Simulation summary

Within HSE, Pt-for-Ni substitution at the NiGe/Ge interface, NiGe(010) ∥ Ge(001) (impurity sheet density 1.55×10¹⁴ cm⁻²) (remark: a coarse k-mesh; an idealized interface; the same calculation in r2SCAN failed its lab check) is found to have an n-SBH shift relative to the undoped interface of -0.03 eV.